- amorphous Ga-Zn oxide (Ga:Zn = 1:1), O atom (bonded to 1 Ga and 3 Zn; 3.19 Å from the defect) at an O vacancy (charge +2; the missing O was bonded to 2 Ga and 1 Zn; nearest metals Ga at 2.0 Å, Ga at 2.4 Å, Zn at 2.7 Å, Ga at 3.5 Å and Ga at 3.7 Å): HSE06 on r2SCAN geometries (remark: such values missed their lab check; a learned potential made the glass) quadrupole coupling C_Q of ¹⁷O 3.61 MHz
- amorphous Ta2O5 with 4.7 OH groups/nm², surface Ta atom (bonded to 6 O; 3.8 Å below the adsorbate-free surface's top heavy atom) beside intact adsorbed pyridine, surface coverage 0.79 nm⁻²: PBEsol ΔSCF on r2SCAN+rVV10 geometries (remark: its lab check passed, but had no case like this; one small patch, and a learned potential made the glass; the surface is metastable, as it has a lower form; less sure for a transition metal in a compound) core-level Ta 4f7/2 binding-energy shift (relative to the substrate's own line) -0.03 eV
- polar Pca2₁ HfO2 with cation-site fractions of 3.12% Ca and 6.25% Nb, no applied stress, one quasirandom Hf29Nb2CaO64 supercell, single-domain homogeneous reversal by way of the T phase (P4_2/nmc): DFT (PBEsol) (remark: not checked against measurements) switching barrier 66.5 meV per formula unit, energy of the reversed state relative to the start, with the dopants left in place -3.8 meV per formula unit, spontaneous polarization (half the charge switched along c) 54.6 μC/cm²
- CH3O adlayer on Al-terminated D0₂₃ ZrAl3(110), cell cross-section 1.47 nm^2: rev-vdW-DF2 (remark: not checked against measurements) mean formation energy per adsorbate (0.7 per nm², against CH4(g), H2O(g) and H2(g)) -0.66 eV, mean formation energy per adsorbate (2.7 per nm², against CH4(g), H2O(g) and H2(g)) -0.59 eV, mean formation energy per adsorbate (4.1 per nm², against CH4(g), H2O(g) and H2(g)) -0.48 eV, mean formation energy per adsorbate (5.4 per nm², against CH4(g), H2O(g) and H2(g)) -0.39 eV
- monoclinic HfO2 [P21/c], Ca on Hf's site next to Ta on Hf's site, charge -2, spin 1/2, about C1 symmetry, nucleus: Hf with 7 O at 2.04 to 2.24 Å, 3.58 Å from the atom with the most spin: HSE06 hybrid DFT (remark: hardly checked against measurements for such a metal; the isotropic part lacks core polarization) principal ¹⁷⁷Hf hyperfine value (smallest in size) 5.33 MHz, principal ¹⁷⁷Hf hyperfine value (middle in size) 5.87 MHz, principal ¹⁷⁷Hf hyperfine value (largest in size) 6.22 MHz
- a shorted capacitor of tetragonal (P4mm) PbZr0.5Ti0.5O3 (001) between Cr(001) electrodes, 16 cation planes thick, ending in (Zr,Ti)O2 below and PbO above, ordered alloy, bcc Cr strained to fit the film, abrupt single-domain model, at the bottom electrode: PBEsol on r2SCAN+rVV10 geometries (remark: the same calculation in r2SCAN+rVV10 missed its lab check; sensitive to spin; a band edge may be pinned at the Fermi level; carriers spilled into the film in r2SCAN+rVV10, so barriers and fields reflect a pinned band edge, not the interface; electrons in the film probably pin an interface's barrier; includes any change in the interface's bonding) change in the electron barrier on polarization switching (pointing away from the electrode minus toward it) 0.46 eV
- Zn diffusion along the Σ3 (111)[1-10] symmetric tilt grain boundary in fcc Rh: r2SCAN meta-GGA (remark: this method missed its lab check) segregation energy from its most stable site in bulk Rh (negative if bound) -0.10 eV
- bare Si(100), with buckled dimers (p(2×2)), reaction Si2Cl6 → SiCl3* + SiCl3* (dissociative adsorption; SiCl3 = trichlorosilyl), 1.18 nm² cell: HSE06-D3(BJ)//r2SCAN+rVV10 (remark: its k-points omit Γ, so the gap may be too wide) calculated gap of the thin slab with its surface states (before the step) 0.80 eV, highest occupied level of the slab (before the step, relative to vacuum) -5.51 eV, lowest unoccupied level of the slab (before the step, relative to vacuum) -4.71 eV, calculated gap of the thin slab with its surface states (after the step, with any gaseous product gone) 1.00 eV, highest occupied level of the slab (after the step, with any gaseous product gone, relative to vacuum) -5.58 eV, lowest unoccupied level of the slab (after the step, with any gaseous product gone, relative to vacuum) -4.59 eV
- gaseous SnH3(NCO), name: trihydrido(isocyanato)tin: G0W0@ωB97X-D3(BJ)//ωB97X-D3(BJ) (remark: not checked against measurements) binding energy of occupied level 8 (counted from the highest, with levels of like energy grouped) 33.4 eV
- purple plague (AuAl2) [#225], vacancy-mediated tin diffusion, substitutional on the Al site, paired with V_Al: PBEsol on r2SCAN geometries (remark: the same calculation in r2SCAN missed its lab check) activation energy of diffusion at a fixed vacancy concentration 0.63 eV
- CHC(O)CHC(O)O adsorbed on Pt(111): rev-vdW-DF2 shortest bond from adsorbate C to surface Pt 2.06 Å, shortest bond from adsorbate O to surface Pt 2.12 Å, C-H bond length within the adsorbate 1.10 Å, longest C-C bond length within the adsorbate 1.51 Å, longest C-O bond length within the adsorbate 1.29 Å
- α-cristobalite SiO2 cut along the (101) plane and hydroxylated to 4.9 Q³ Si–OH groups per nm², etch step (*NH)SiF(CH3)2 + HF(g) → *NH2 + SiF2(CH3)2(g) (HF breaking the last Si-N back bond), supercell cross-section 1.63 nm²: HSE06-D3(BJ)//r2SCAN+rVV10 with a CCSD(T) cluster correction (remark: r2SCAN+rVV10 missed its lab check on barriers) activation barrier (from the adsorbed state) 0.73 eV, transition-state energy (relative to the separated reactants) 0.44 eV, reverse barrier (from the adsorbed products) 1.40 eV
- zinc-blende Si0.5Ge0.5, defect pair of a fluorine interstitial and a substitutional tin impurity at the germanium site, ordered alloy, +1 charge state, pseudo-Cs (strictly C1) symmetry: HSE06 at r2SCAN's lattice (remark: the defect has a further local mode, which wasn't calculated) bond length F-Si (at the defect, 64-site cell, one k-point) 1.671 Å
- transition state of the gas-phase protolysis MoH2(EtCp)2 + HCOOH → MoH(EtCp)2(HCOO) + H2, singlet-state reaction: ωB97X-D3(BJ) Mo-H distance (breaking bond) 2.37 Å, Mo-H Mayer bond order (breaking bond) 0.17, H-O distance (breaking bond) 1.91 Å, H-O Mayer bond order (breaking bond) 0.03, Mo-O distance (forming bond) 2.94 Å, Mo-O Mayer bond order (forming bond) 0.23
- zinc blende GaN with Be on 25% of the cation sites and Ge on 25% of the cation sites, stress-free, one quasi-random Ga24Be12Ge12N48 cell: DFT (PBEsol) (remark: not checked against measurements) energy relative to the wurtzite phase -4.7 meV per formula unit
- ordered In0.5Al0.5P [#115], titanium interstitial, at the chemical-potential limit giving the lowest formation energy, Δμ(Ti) = -1.89 eV (elemental reference): r2SCAN with HSE06 band edges (remark: a lower state may be missing; not checked against measurements) formation energy with Fermi level at valence band top (charge +2) 1.38 eV, formation energy with Fermi level at valence band top (charge +1) 2.24 eV, formation energy with Fermi level at valence band top (charge 0) 4.40 eV, formation energy with Fermi level at valence band top (charge -1) 6.58 eV, formation energy with Fermi level in mid gap 3.38 eV